DFT results

compound, symmetry, method, remark, formation energy [eV/atom]
Pd4Ru4Sb3As, P-43m, r2SCAN, -, -0.1
In4Ca9, I4/m, PBEsol, -, -0.4
AlPdLu, P-62m, PBEsol, -, -0.9
Pd3Se2, Cmcm, LDA, doubtful: it includes the strain energy of another functional's geometry, -0.2
Sn4Pt3, C2/m, PET-OMat-S (machine-learned potential), -, -0.5
RuUB4, Cmmm, PBEsol, -, -0.5
PdIrAg6Ru, Imm2, TM, doubtful: it includes the strain energy of another functional's geometry, 0.3
Nb4Te5S, Cm, MACE-MPA-0 (machine-learned potential), -, -0.6